{"formula": "tetragonal VPt9Zn2", "sg": "P4/mmm", "xc": "r2SCAN + SOC", "orbital contribution to the V magnetic moment with spins oriented along the c axis [μ_B]": 0.044, "V orbital magnetic moment (spin quantization axis along a) [μ_B]": 0.066}
{"formula": "olivine FePO4", "xc": "r2SCAN+U", "energy separation to the next valence band of the same spin [eV]": 0.03}